DFT results

1. Nb5Se8 (C2/m): r2SCAN+rVV10 G 39 GPa, tensile modulus 96 GPa
2. alpha-hafnium tungstate: r2SCAN+rVV10 G 33 GPa, tensile modulus 90 GPa
3. Al3Ca2Si (P6/mmm): r2SCAN meta-GGA G 38 GPa, tensile modulus 91 GPa
4. TiMnAs2 (P-3m1): r2SCAN meta-GGA G 63 GPa, tensile modulus 153 GPa